We ran SevenNet-l3i5 (machine-learned potential) on Li2Pd3TeO8 (R-3m) and found that its volume is 12.5 Å³/atom. We ran DFT (PBE) on trigonal ZnHgSeTe (P3m1, no. 156) (remark: doubtful) and found that its elastic constant C44 is 15.60 GPa, its Poisson's ratio (Hill average) is 0.342, its longitudinal speed of sound in a polycrystal is 3.176 km/s, its transverse speed of sound in a polycrystal is 1.556 km/s and its elastic Debye temperature is 168.4 K. We ran DFT (PBEsol) on rhombohedral Ga2In3P4As (R3m, no. 160) (at 2 GPa) and found that its theoretical smallest direct gap is 0.561 eV. We ran rigid-ion Morse (force field) on high-temperature clinoenstatite (MgSiO3) (+1% biaxial strain in the (010) plane, other dimensions held) and found that its energy relative to the unstrained cell is 1.931 meV/atom and its mean in-plane stress, positive in tension is 2.744 GPa. We ran DFT (PBE) on a 2D sheet of SnVSe3S (+1.6% biaxial strain in its plane) and found that its work function is 5.50 eV. When TaSi2 (P6422) is measured, the formation enthalpy is -27.9 kcal/mol (298 K). When C40 TaSi2 (P6_422, no. 181) is calculated with DFT (PBEsol), the formation energy is -0.58 eV/atom. When rhombohedral Al2BiLaO6 (R32, no. 155) is calculated with DFT (r2SCAN), the hole mass (harmonic mean over directions) is 1.824 m_e. When AuGaSe2 (P-6m2) is calculated with PBE+D3 (remark: doubtful: it includes the strain energy of another functional's geometry), the formation energy is -0.01 eV/atom. When ilmenite NaSbO3 (R-3, no. 148) (+2.4% biaxial strain in the (0001) plane) is calculated with PET-OMAD-S (machine-learned potential) (remark: without LO-TO splitting), the highest zone-center phonon is 606 cm-1. When a 2D sheet of Sb2S3 (+0.5% biaxial strain in its plane) is calculated with PBEsol+D3, the lowest optical phonon at the zone centre (negative if imaginary) is 58.23 cm⁻¹. When monoclinic Ni2PdFe2Mn (Cm, no. 8) is calculated with DFT-LDA, the density of states within about 0.2 eV of the Fermi level is 1.080 states/eV per atom, the spin polarisation near the Fermi level is 16.18 % and the largest spin moment on one atom is 2.863 μB. Measurements on unstrained AgAlO2 (β, cristobalite type) find a band gap of 2.83 eV. We ran GW (G0W0@PBEsol) on AgAlO2 (P63/mmc) (+4.5% biaxial strain in the (0001) plane) and found that its theoretical band gap is 2.84 eV.